Computed values

crystal; space group; case; functional; bulk modulus B [GPa]
Lu2RuIr; Fm-3m, no. 225; -; DFT-r2SCAN; 150
TiOsFeAl; F-43m, no. 216; -; DFT-r2SCAN; 207
NbMnNiAl; F-43m, no. 216; -; DFT-r2SCAN; 203
Ti2Ni2In; P4/mbm, no. 127; -; MACE-MPA-0 (machine-learned potential); 120
Pb4CdS2Se3; R-3m, no. 166; on the lattice of Pb4MgS2Se3; PET-OMat-S (machine-learned potential); 56
BaAgNaSe2; Cmme, no. 67; on the lattice of BaAgCuSe2; DFT-r2SCAN; 58
Sn2Si7C; R3m; -; PET-OMat-S (machine-learned potential); 79
Ni4IrCu2; C2/m, no. 12; -; DFT-r2SCAN; 225